Calculated properties

In_Si at the a-Ti0.62(Si,Ge)0.38/Si0.5Ge0.5 contact (sample 1, plane 3, site 1, neighbours: 2 Ge, 2 Si) was studied in r2SCAN meta-GGA, where its V_doped − V_undoped equals 8.12 Å^3, its energy left over after taking out the dopant atom equals 0.00056 eV and its abs(ΔV) remaining after removal of the dopant equals 0.10 Å^3. the oxygen-decorated Σ5(310) grain boundary of tungsten (solute in interstice 1, 2-fold supercell) was studied in PET-MAD (a learned potential), where its segregation energy normalized by the number of defects equals -2.41 eV and its grain boundary excess volume equals 0.356 Å. Within r²SCAN (our DFT code, free layers: 2, layers: 4), oxygen on a monolayer of V on W(110) at +1% strain is found to have an O adsorption energy at 1/4 ML coverage of -5.69 eV and a change in work function at a coverage of 1/4 monolayer of -0.11 eV. O2 on Co(0001), with oxygen at 1/4 ML was studied in PET-MAD (a learned potential), where its E_a for O2 dissociation equals 0.00 eV and its O2 dissociative adsorption energy E_ads equals -6.49 eV. S for Ge in plane 2 (site 3, with 1 Ti and 4 Ge as neighbours) at a contact of amorphous Ti0.50Ge0.50 on Ge, sample 2 was studied in PET-MAD (a learned potential, unrelaxed), where its segregation energy with respect to a bulk site equals -1.03 eV. oxygen on Pd(111), after 30 L of O2 at 400 K was studied in kinetic Monte Carlo on BEEF-vdW (VASP), where its coverage of adsorbed oxygen equals 0.001 ML. Within PET-MAD (a learned potential), the B–H co-doped Σ13(510) boundary of tungsten (B in interstice 1, H in interstice 3) is found to have a segregation energy normalized by the number of defects of -2.41 eV and a grain boundary excess volume of 0.385 Å. Within r2SCAN meta-GGA, the Cu Σ17(410) GB with a loose-site vacancy and a tight-site vacancy is found to have a segregation energy normalized by the number of defects of -0.347 eV, a GB energy of 1.99 J m-2, a grain boundary excess volume of 0.903 Å and an area-specific resistance of 0.2785 fΩ m². O adsorbed on monolayer Ru on Pt(111) was studied in PET-MAD (a learned potential), where its O adsorption energy at 1/4 ML coverage equals -4.22 eV, its differential O adsorption energy from 1/4 to 1/2 ML equals -3.57 eV, its adsorption energy E_ads of the O added between 1/2 and 1 ML equals -2.72 eV and its ω_⊥ of adsorbed O at θ = 1/4 ML equals 488 cm-1. O migration via O-Si⁴⁺-O in amorphous SiO2 (model C, site 60, Si-O-Si bond angles 131° and 129°) was studied in PET-MAD (a learned potential), where its E_f (relative to the atom in c-Si) equals 4.33 eV and its migration energy equals 2.26 eV. a Σ11(113) grain boundary in Ir with S for its roomy atom, in a 3-fold cell was studied in LDA (Quantum ESPRESSO, on a learned potential's structure), where its segregation energy normalized by the number of defects equals -0.42 eV. a (11-22) grain boundary in Ru with C at interstitial sites 1 and 3 was studied in PET-MAD (a learned potential), where its segregation energy normalized by the number of defects equals -0.156 eV, its GB energy equals 0.324 J m-2 and its grain boundary excess volume equals 0.636 Å. Within PET-MAD (a learned potential), the Cu Σ5(210) GB with interstitial C (site 3) and a vacancy (expanded site) in a 2× supercell is found to have a segregation energy normalized by the number of defects of -0.735 eV, a GB energy of 0.812 J m-2 and a grain boundary excess volume of 0.395 Å. Within ωB97M-V (Psi4), CF2 leaving H2FSi-CF3 is found to have an activation barrier of 1.202 eV and an E(products) − E(reactants) of 0.555 eV. Within PET-MAD (a learned potential), a Σ9(114) tungsten grain boundary with silicon in interstice 1 and carbon in interstice 3 is found to have a segregation energy normalized by the number of defects of -1.75 eV, a GB energy of -0.233 J m-2 and a grain boundary excess volume of 0.874 Å. the phosphorus diffusion hop along Si³⁺-O-Si³⁺ bridge 14 (∠Si-O-Si = 136°) in model A of the SiO2/Si(111) interface was studied in PET-MAD (a learned potential), where its E_f (relative to the atom in c-Si) equals 4.10 eV and its migration energy equals 1.01 eV. B substituting for Si in plane 2 (site 1, 4 Si neighbors) at the a-Zr0.50Si0.50/Si interface, sample 3 was studied in HSE06+SOC, where its segregation energy with respect to a bulk site equals -0.92 eV and its change in n-type Schottky barrier height equals 0.359 eV. Within PET-MAD (a learned potential), the Si diffusion step along Si(0)-Si(II)-O at the Si(001)-SiO2 boundary strained by +0.6% (structure A, entry 4, 2.37 Å Si-Si bond, 126° Si-O-Si angle) is found to have an E_f (relative to the atom in c-Si) of 4.25 eV and a migration energy of 0.0759 eV. Within r²SCAN (VASP, relaxed), Sb_Si at the a-Ti0.50(Si,Ge)0.50/Si0.5Ge0.5 interface (wide sample 7, layer 2, site 1, nearest neighbors: 2 Ge, 2 Si) is found to have a segregation energy with respect to a bulk site of -1.65 eV, a change in n-type Schottky barrier height of -0.0829 eV and a V_doped − V_undoped of 3.73 Å^3. Within CCSD(T) (PySCF, jul-cc-pV(D+d)Z), the insertion of B(OH) into H3Si-GeH3 is found to have a Δ_rE of -163.78 kJ/mol and a S–T gap of the attacking species of 287.11 kJ/mol. B for Si in plane 5 (site 1, with 4 Si as neighbours) at a contact of amorphous Ti0.50Si0.50 on Si, sample 23 was studied in a tunnelling model on HSE06+SOC, where its decimal logarithm of the specific contact resistivity in ohm cm² equals -9.39. a Σ3(111) grain boundary in Mo with C in hole 1, in a 3-fold cell was studied in PET-MAD (a learned potential), where its segregation energy normalized by the number of defects equals -1.57 eV, its GB energy equals 1.31 J m-2 and its grain boundary excess volume equals 0.272 Å. As substituting for Si in plane 2 (site 1, 4 Si neighbors) at the a-Ti0.50Si0.50/Si interface, sample 15 was studied in r2SCAN meta-GGA, where its V_doped − V_undoped equals 2.39 Å^3, its energy left over after taking out the dopant atom equals 0.00031 eV and its abs(ΔV) remaining after removal of the dopant equals 0.082 Å^3. Within r²SCAN (our DFT code, unrelaxed), Al_Si at the a-Ti0.50(Si,Ge)0.50/Si0.5Ge0.5 contact (sample 3, plane 2, site 2, neighbours: 2 Ge, 2 Si) is found to have a segregation energy with respect to a bulk site of -0.403 eV and a change in n-type Schottky barrier height of 0.338 eV.